Calculated properties

isolated Al_ad on Ag(111) (biaxial tension, ε = 3%) by DFT (PBEsol) (remark: not checked against measurements) -> hopping diffusion barrier in the easiest direction 0.040 eV, barrier for exchange with a surface atom 0.540 eV